1. (0001) face of wurtzite-structure ZnO after hydroxylation, carrying 5.6 OH bridges per nm², surface Zn atom (bonded to 3 O, and to N of the adsorbate; 1.3 Å below the adsorbate-free surface's top heavy atom) beside reacted trisilylamine (split into H8NSi3 (on O and Zn) and H (on Zn)), surface concentration Γ = 0.92 nm⁻²: r²SCAN+rVV10 (remark: the slab has an unscreened polarization field; other products may be lower) shortest Zn–O bond length 1.95 Å, longest Zn–O bond length 2.01 Å, Zn–N(ads) bond length 2.15 Å